Crystal	Symmetry	Case	Functional	Remark	Result	observed
intermetallic Au3Cu7	C2/m	-	PET-MAD-S 1.6 (machine-learned potential)	-	compression modulus 134 GPa	-
intermetallic Sc2CoRh3Sn2	Fmmm	-	DFT (PBEsol)	-	density of states within about 0.2 eV of the Fermi energy 0.623 states/eV per atom	-
C3 Si1 Sn4	P-6m2	-	rev-vdW-DF2	-	formation energy 1.39 eV/atom	-
intermetallic LaCoAl6	P4/mmm	at the lattice parameters of LaCoGa6	PET-OMat-S (machine-learned potential)	-	Hill-averaged shear modulus GH 53.81 GPa; E_VRH 133.4 GPa; elastic stiffness constant C11 151.9 GPa; elastic stiffness constant C12 44.74 GPa; elastic stiffness constant C13 56.52 GPa; elastic stiffness constant C33 150.6 GPa	-
scheelite-type rubidium perrhenate	-	+3% biaxial strain parallel to (100)	PBEsol0	-	theoretical bandgap 6.44 eV	-
strontium cadmium arsenide SrCd2As2	P-3m1	-	DFT (LDA)	-	V/N 24.2 Å^3/atom	-
CsK2InBr4	I4/mmm	at 4 GPa	hybrid DFT (HSE06)	-	change in cell volume -16.84 %	-
chalcopyrite copper aluminum disulfide	-	-	DFT (r2SCAN)	-	theoretical bandgap 2.28 eV	band gap 3.5 eV (chalcopyrite)
intermetallic CaAgSn2	P4/nmm	at the lattice parameters of CaAgBi2	hybrid DFT (HSE06)	-	theoretical bandgap 0.00 eV	-
HfNi4Au	F-43m	-	DFT (r2SCAN)	-	a-axis length 6.749 Å; D_calc 13.18 g cm⁻³; average nearest-neighbor distance 2.518 Å	-
ordered Sr2AsCl0.5Br0.5	P1	-	DFT (PBEsol)	doubtful: it relaxed to a cell whose proportions differ from the given one's by over 8%	average electron effective mass 0.41 m_0	-
indium gold oxide InAu3O6	P-1	-	MACE-MPA-0+D3(BJ) (machine-learned potential)	-	compression modulus 86 GPa	-